Simulation summary

r²SCAN+rVV10 run on an O dangling bond (backed by three Hf) with Cl in place of the O near the interface of amorphous HfO2 on monolayer MoS2, 1.5 Å into the amorphous HfO2 from interface 2 (remark: one site in one model; not checked against measurements) finished: passivation reaction energy (negative if exothermic) exchanging atoms with Cl2 molecules and O2 molecules (Fermi level at mid-gap of monolayer MoS2) = -0.07 eV
HSE06+D3(BJ) run on an O dangling bond (backed by one Al and one H) with Cl in place of the O near the interface of amorphous Al2O3 on monolayer WSe2, 0.8 Å into the amorphous Al2O3 from interface 2 (remark: one site in one model; not checked against measurements) finished: passivation reaction energy (negative if exothermic) exchanging atoms with Cl2 molecules and O2 molecules (Fermi level at mid-gap of monolayer WSe2) = 0.58 eV